| crystal | space group | functional | result |
|---|---|---|---|
| BiSbO3 | R3m, #160 | a calculation of effective masses (r2SCAN on HSE06's structure, without spin-orbit coupling) | hole mass in the lightest direction 0.30 mₑ; hole mass in the heaviest direction 1.27 mₑ; holes' distance to the next band at their edge 2.14 eV; electrons' least distance to the next band, among the states near their edge 0.76 eV; holes' least distance to the next band, among the states near their edge 2.06 eV |
| SrHgSn2O6 | R32 | r²SCAN | density 7.97 g/cm³; cohesive energy 4.41 eV/atom |
| Cu2OF2 | C2/c | derived from harmonic phonons (r2SCAN, with PBEsol's Born charges) | harmonic heat capacity per volume at 298 K by r2SCAN 3.08 MJ/(m³·K) |
| Pd2Tl6S3 | P31m, #157 | r2SCAN+rVV10 | net magnetic moment 0.0 μB per atom |